Relaxed structures from a DFT study of Al(MeCp)Cl adsorbed on Al-terminated D023-ZrAl3(110)

They can include metastable forms and reference structures, such as a clean host or a free molecule. Learned potentials proposed many of the starting structures, and made any amorphous part.

A slab (Al67C6ClH7Zr18), relaxed in rev-vdW-DF2 with the first 48 atoms held:
99
Lattice="12.1265 0 0 -0.2084 12.1247 0 0 0 25" pbc="T T F"
Al 6.063 0 6
Al 0.993 1.01 6
Al 8.05 2.021 6
Al 2.979 3.031 6
Al 10.036 4.042 6
Al 4.966 5.052 6
Al -0.104 6.062 6
Al 6.952 7.073 6
Al 1.882 8.083 6
Al 8.938 9.094 6
Al 3.869 10.104 6
Al 10.925 11.114 6
Al 3.529 0.505 7.417
Zr 10.662 1.439 7.417
Zr 5.437 2.602 7.417
Al 0.444 3.537 7.417
Al 7.502 4.546 7.417
Zr 2.508 5.481 7.417
Zr 9.41 6.644 7.417
Al 4.416 7.579 7.417
Al 11.474 8.588 7.417
Zr 6.481 9.523 7.417
Zr 1.256 10.685 7.417
Al 8.389 11.62 7.417
Al 6.063 0 8.834
Al 0.993 1.01 8.834
Al 8.05 2.021 8.834
Al 2.979 3.031 8.834
Al 10.036 4.042 8.834
Al 4.966 5.052 8.834
Al -0.104 6.062 8.834
Al 6.952 7.073 8.834
Al 1.882 8.083 8.834
Al 8.938 9.094 8.834
Al 3.869 10.104 8.834
Al 10.925 11.114 8.834
Zr 3.451 0.581 10.25
Al 10.584 1.516 10.25
Al 5.515 2.525 10.25
Zr 0.522 3.46 10.25
Zr 7.423 4.623 10.25
Al 2.43 5.558 10.25
Al 9.488 6.567 10.25
Zr 4.495 7.502 10.25
Zr 11.396 8.665 10.25
Al 6.403 9.599 10.25
Al 1.334 10.608 10.25
Zr 8.467 11.543 10.25
Al 6.074 0.004 11.593
Al 8.042 2.017 11.6
Al 10.032 4.038 11.587
Al -0.102 6.063 11.585
Al 1.878 8.082 11.586
Al 3.863 10.114 11.571
Al 1.003 1.023 11.725
Al 2.967 3.007 11.72
Al 4.979 5.062 11.704
Al 6.954 7.073 11.685
Al 8.956 9.118 11.722
Al 10.911 11.103 11.726
Zr 2.509 5.47 13.045
Zr 9.431 6.643 13.04
Zr 6.46 9.535 13.033
Zr 1.256 10.669 13.05
Zr 10.649 1.449 13.063
Zr 5.449 2.604 13.115
Al 3.482 0.523 13.352
Al 0.491 3.478 13.398
Al 7.439 4.65 13.361
Al 4.48 7.501 13.398
Al 11.408 8.652 13.41
Al 8.418 11.58 13.421
Al 10.043 4.056 14.243
Al -0.092 6.062 14.239
Al 1.876 8.062 14.236
Al 3.843 10.05 14.211
Al 8.088 2.059 14.256
Al 5.826 12.018 14.326
Al 1.016 1.014 14.549
Al 6.966 7.105 14.458
Al 8.94 9.112 14.545
Al 2.943 3.027 14.56
Al 4.935 5.089 14.602
Al 10.905 11.101 14.551
Al 5.549 2.315 15.818
Cl 5.758 0.184 16.749
H 7.917 4.88 16.709
H 4.508 6.334 16.902
C 4.646 5.262 17.057
H 2.528 4.523 17.154
C 3.589 4.319 17.282
H 7.159 6.375 17.307
C 5.877 4.647 17.384
C 7.221 5.288 17.462
C 4.154 3.111 17.687
C 5.603 3.279 17.713
H 3.617 2.208 17.974
H 6.288 2.645 18.28
H 7.675 5.113 18.45

A slab (Al67C6ClH7Zr18), relaxed in rev-vdW-DF2 with the first 48 atoms held:
99
Lattice="12.1265 0 0 -0.2084 12.1247 0 0 0 25" pbc="T T F"
Al 6.063 0 6
Al 0.993 1.01 6
Al 8.05 2.021 6
Al 2.979 3.031 6
Al 10.036 4.042 6
Al 4.966 5.052 6
Al -0.104 6.062 6
Al 6.952 7.073 6
Al 1.882 8.083 6
Al 8.938 9.094 6
Al 3.869 10.104 6
Al 10.925 11.114 6
Al 3.529 0.505 7.417
Zr 10.662 1.439 7.417
Zr 5.437 2.602 7.417
Al 0.444 3.537 7.417
Al 7.502 4.546 7.417
Zr 2.508 5.481 7.417
Zr 9.41 6.644 7.417
Al 4.416 7.579 7.417
Al 11.474 8.588 7.417
Zr 6.481 9.523 7.417
Zr 1.256 10.685 7.417
Al 8.389 11.62 7.417
Al 6.063 0 8.834
Al 0.993 1.01 8.834
Al 8.05 2.021 8.834
Al 2.979 3.031 8.834
Al 10.036 4.042 8.834
Al 4.966 5.052 8.834
Al -0.104 6.062 8.834
Al 6.952 7.073 8.834
Al 1.882 8.083 8.834
Al 8.938 9.094 8.834
Al 3.869 10.104 8.834
Al 10.925 11.114 8.834
Zr 3.451 0.581 10.25
Al 10.584 1.516 10.25
Al 5.515 2.525 10.25
Zr 0.522 3.46 10.25
Zr 7.423 4.623 10.25
Al 2.43 5.558 10.25
Al 9.488 6.567 10.25
Zr 4.495 7.502 10.25
Zr 11.396 8.665 10.25
Al 6.403 9.599 10.25
Al 1.334 10.608 10.25
Zr 8.467 11.543 10.25
Al 8.049 2.019 11.584
Al 10.035 4.048 11.591
Al -0.101 6.071 11.591
Al 1.867 8.082 11.597
Al 3.875 10.092 11.568
Al 5.859 12.123 11.587
Al 0.991 1.008 11.685
Al 2.972 3.029 11.698
Al 4.985 5.078 11.743
Al 6.943 7.059 11.721
Al 8.956 9.107 11.726
Al 10.905 11.094 11.719
Zr 10.643 1.445 13.044
Zr 6.485 9.533 13.047
Zr 1.273 10.667 13.031
Zr 5.44 2.603 13.056
Zr 2.484 5.506 13.103
Zr 9.422 6.632 13.055
Al 3.463 0.56 13.396
Al 0.521 3.435 13.375
Al 7.455 4.605 13.379
Al 4.485 7.543 13.357
Al 11.444 8.627 13.37
Al 8.459 11.554 13.415
Al 6.068 0.004 14.24
Al 8.039 2.02 14.24
Al 10.029 4.032 14.245
Al 3.885 10.127 14.201
Al 11.981 6.035 14.267
Al 1.898 8.136 14.323
Al 0.968 0.962 14.465
Al 6.94 7.058 14.548
Al 10.918 11.085 14.542
Al 3.035 2.966 14.582
Al 5.016 5.042 14.568
Al 8.968 9.099 14.552
Al 2.312 5.415 15.808
H 1.037 9.429 16.591
H 11.232 7.562 16.784
H 4.526 8.045 16.832
C 1.195 8.38 16.846
Cl 2.509 3.302 16.907
C 0.162 7.403 16.998
H 3.657 9.578 17.116
C 2.418 7.825 17.268
C 3.727 8.525 17.424
C 0.734 6.227 17.488
C 2.169 6.454 17.626
H 0.208 5.317 17.771
H 2.821 5.873 18.282
H 4.051 8.506 18.477

A slab (Al67C6ClH7Zr18), relaxed in rev-vdW-DF2 with the first 48 atoms held:
99
Lattice="12.1265 0 0 -0.2084 12.1247 0 0 0 25" pbc="T T F"
Al 6.063 0 6
Al 0.993 1.01 6
Al 8.05 2.021 6
Al 2.979 3.031 6
Al 10.036 4.042 6
Al 4.966 5.052 6
Al -0.104 6.062 6
Al 6.952 7.073 6
Al 1.882 8.083 6
Al 8.938 9.094 6
Al 3.869 10.104 6
Al 10.925 11.114 6
Al 3.529 0.505 7.417
Zr 10.662 1.439 7.417
Zr 5.437 2.602 7.417
Al 0.444 3.537 7.417
Al 7.502 4.546 7.417
Zr 2.508 5.481 7.417
Zr 9.41 6.644 7.417
Al 4.416 7.579 7.417
Al 11.474 8.588 7.417
Zr 6.481 9.523 7.417
Zr 1.256 10.685 7.417
Al 8.389 11.62 7.417
Al 6.063 0 8.834
Al 0.993 1.01 8.834
Al 8.05 2.021 8.834
Al 2.979 3.031 8.834
Al 10.036 4.042 8.834
Al 4.966 5.052 8.834
Al -0.104 6.062 8.834
Al 6.952 7.073 8.834
Al 1.882 8.083 8.834
Al 8.938 9.094 8.834
Al 3.869 10.104 8.834
Al 10.925 11.114 8.834
Zr 3.451 0.581 10.25
Al 10.584 1.516 10.25
Al 5.515 2.525 10.25
Zr 0.522 3.46 10.25
Zr 7.423 4.623 10.25
Al 2.43 5.558 10.25
Al 9.488 6.567 10.25
Zr 4.495 7.502 10.25
Zr 11.396 8.665 10.25
Al 6.403 9.599 10.25
Al 1.334 10.608 10.25
Zr 8.467 11.543 10.25
Al 6.062 0.006 11.591
Al 8.053 2.03 11.592
Al 10.02 4.04 11.596
Al -0.098 6.051 11.569
Al 1.887 8.081 11.587
Al 3.868 10.102 11.584
Al 1.012 1.037 11.743
Al 2.97 3.018 11.721
Al 4.982 5.066 11.725
Al 6.932 7.053 11.719
Al 8.937 9.091 11.686
Al 10.917 11.112 11.698
Zr 2.511 5.492 13.048
Zr 9.426 6.626 13.031
Zr 6.462 9.528 13.044
Zr 10.637 1.465 13.103
Zr 5.448 2.591 13.055
Zr 1.259 10.686 13.057
Al 3.481 0.563 13.379
Al 0.511 3.501 13.359
Al 7.469 4.586 13.368
Al 4.485 7.512 13.415
Al 11.408 8.643 13.396
Al 8.465 11.519 13.375
Al -0.09 6.085 14.204
Al 1.885 8.087 14.24
Al 3.857 10.103 14.24
Al 5.847 12.116 14.245
Al 8.006 1.994 14.27
Al 10.049 4.095 14.322
Al 2.967 3.017 14.548
Al 6.944 7.044 14.541
Al 8.913 9.046 14.465
Al 1.042 1 14.568
Al 4.994 5.057 14.552
Al 10.98 11.049 14.582
Al 10.464 1.375 15.807
H 9.134 5.38 16.588
H 7.217 3.499 16.77
C 9.299 4.333 16.845
H 0.513 4.017 16.871
Cl 10.455 11.387 16.908
C 8.274 3.346 16.987
H 11.754 5.547 17.114
C 10.525 3.787 17.27
C 11.826 4.499 17.439
C 8.854 2.174 17.476
C 10.286 2.412 17.622
H 8.333 1.258 17.753
H 10.937 1.838 18.285
H 0.001 4.5 18.5

A slab (Al67C6ClH7Zr18), relaxed in rev-vdW-DF2 with the first 48 atoms held:
99
Lattice="12.1265 0 0 -0.2084 12.1247 0 0 0 25" pbc="T T F"
Al 6.063 0 6
Al 0.993 1.01 6
Al 8.05 2.021 6
Al 2.979 3.031 6
Al 10.036 4.042 6
Al 4.966 5.052 6
Al -0.104 6.062 6
Al 6.952 7.073 6
Al 1.882 8.083 6
Al 8.938 9.094 6
Al 3.869 10.104 6
Al 10.925 11.114 6
Al 3.529 0.505 7.417
Zr 10.662 1.439 7.417
Zr 5.437 2.602 7.417
Al 0.444 3.537 7.417
Al 7.502 4.546 7.417
Zr 2.508 5.481 7.417
Zr 9.41 6.644 7.417
Al 4.416 7.579 7.417
Al 11.474 8.588 7.417
Zr 6.481 9.523 7.417
Zr 1.256 10.685 7.417
Al 8.389 11.62 7.417
Al 6.063 0 8.834
Al 0.993 1.01 8.834
Al 8.05 2.021 8.834
Al 2.979 3.031 8.834
Al 10.036 4.042 8.834
Al 4.966 5.052 8.834
Al -0.104 6.062 8.834
Al 6.952 7.073 8.834
Al 1.882 8.083 8.834
Al 8.938 9.094 8.834
Al 3.869 10.104 8.834
Al 10.925 11.114 8.834
Zr 3.451 0.581 10.25
Al 10.584 1.516 10.25
Al 5.515 2.525 10.25
Zr 0.522 3.46 10.25
Zr 7.423 4.623 10.25
Al 2.43 5.558 10.25
Al 9.488 6.567 10.25
Zr 4.495 7.502 10.25
Zr 11.396 8.665 10.25
Al 6.403 9.599 10.25
Al 1.334 10.608 10.25
Zr 8.467 11.543 10.25
Al 6.053 0.006 11.57
Al 8.051 2.024 11.587
Al 10.036 4.039 11.584
Al -0.1 6.064 11.59
Al 1.887 8.089 11.589
Al 3.864 10.092 11.594
Al 1.018 1.024 11.727
Al 2.966 3.019 11.726
Al 4.978 5.065 11.726
Al 6.929 7.053 11.721
Al 8.937 9.089 11.683
Al 10.916 11.102 11.705
Zr 5.453 2.6 13.05
Zr 9.413 6.622 13.043
Zr 6.465 9.541 13.034
Zr 10.674 1.437 13.056
Zr 2.5 5.491 13.062
Zr 1.262 10.667 13.102
Al 3.509 0.548 13.345
Al 0.504 3.494 13.388
Al 7.437 4.61 13.412
Al 4.457 7.548 13.423
Al 11.37 8.656 13.363
Al 8.472 11.549 13.404
Al 6.115 0.024 14.21
Al 8.067 2.024 14.237
Al 10.037 4.03 14.239
Al 12.011 6.058 14.247
Al 1.844 8.043 14.234
Al 3.963 10.132 14.33
Al 1.004 1.053 14.546
Al 6.929 7.068 14.544
Al 8.897 9.067 14.454
Al 2.974 3.005 14.552
Al 4.977 5.069 14.551
Al 10.901 11.149 14.612
Al 1.515 10.575 15.821
H 10.983 1.835 16.796
Cl 3.65 10.41 16.751
H 10.859 8.872 16.901
H 9.615 11.272 16.87
C 10.681 11.104 17.043
C 11.304 9.834 17.152
C 11.591 12.102 17.525
C 0.499 10.025 17.629
C 11.492 1.43 17.686
H 0.277 2.019 17.858
C 0.661 11.455 17.861
H 1.147 9.24 18.02
H 1.532 11.929 18.314
H 10.819 1.587 18.546

A slab (Al67C6ClH7Zr18), relaxed in rev-vdW-DF2 with the first 48 atoms held:
99
Lattice="12.1265 0 0 -0.2084 12.1247 0 0 0 25" pbc="T T F"
Al 6.063 0 6
Al 0.993 1.01 6
Al 8.05 2.021 6
Al 2.979 3.031 6
Al 10.036 4.042 6
Al 4.966 5.052 6
Al -0.104 6.062 6
Al 6.952 7.073 6
Al 1.882 8.083 6
Al 8.938 9.094 6
Al 3.869 10.104 6
Al 10.925 11.114 6
Al 3.529 0.505 7.417
Zr 10.662 1.439 7.417
Zr 5.437 2.602 7.417
Al 0.444 3.537 7.417
Al 7.502 4.546 7.417
Zr 2.508 5.481 7.417
Zr 9.41 6.644 7.417
Al 4.416 7.579 7.417
Al 11.474 8.588 7.417
Zr 6.481 9.523 7.417
Zr 1.256 10.685 7.417
Al 8.389 11.62 7.417
Al 6.063 0 8.834
Al 0.993 1.01 8.834
Al 8.05 2.021 8.834
Al 2.979 3.031 8.834
Al 10.036 4.042 8.834
Al 4.966 5.052 8.834
Al -0.104 6.062 8.834
Al 6.952 7.073 8.834
Al 1.882 8.083 8.834
Al 8.938 9.094 8.834
Al 3.869 10.104 8.834
Al 10.925 11.114 8.834
Zr 3.451 0.581 10.25
Al 10.584 1.516 10.25
Al 5.515 2.525 10.25
Zr 0.522 3.46 10.25
Zr 7.423 4.623 10.25
Al 2.43 5.558 10.25
Al 9.488 6.567 10.25
Zr 4.495 7.502 10.25
Zr 11.396 8.665 10.25
Al 6.403 9.599 10.25
Al 1.334 10.608 10.25
Zr 8.467 11.543 10.25
Al 6.061 0.002 11.585
Al 8.051 2.017 11.587
Al 10.047 4.038 11.587
Al -0.098 6.067 11.581
Al 1.875 8.081 11.58
Al 3.862 10.1 11.59
Al 1.002 1.013 11.716
Al 2.966 3.016 11.722
Al 4.973 5.061 11.708
Al 6.957 7.073 11.687
Al 8.958 9.11 11.723
Al 10.913 11.096 11.721
Zr 10.644 1.431 13.027
Zr 6.468 9.547 13.04
Zr 1.259 10.672 13.047
Zr 5.445 2.604 13.062
Zr 2.499 5.481 13.068
Zr 9.438 6.623 13.054
Al 0.525 3.42 13.326
Al 3.435 0.573 13.369
Al 7.446 4.614 13.446
Al 4.504 7.506 13.365
Al 11.43 8.63 13.415
Al 8.445 11.557 13.399
Al 6.058 0.01 14.242
Al 8.054 2.021 14.233
Al 10.057 4.009 14.242
Al 12.002 6.046 14.232
Al 1.911 8.111 14.223
Al 3.871 10.111 14.244
Al 6.981 7.11 14.458
Al 8.956 9.109 14.532
Al 10.901 11.088 14.53
Al 0.934 0.969 14.643
Al 4.99 5.049 14.612
Al 3.11 2.993 14.678
Al 2.331 5.282 15.853
C 1.377 1.776 16.533
C 2.434 2.891 16.682
Cl 4.54 5.579 16.88
H 1.682 0.834 17.029
H 11.297 1.85 17.045
C 0.129 2.376 17.038
H 3.339 2.589 17.229
C 1.701 4.079 17.332
H 11.24 5.46 17.378
C 0.29 3.661 17.455
C 11.364 4.559 18.009
H 10.389 4.056 18.078
H 2.145 4.466 18.264
H 11.641 4.922 19.013
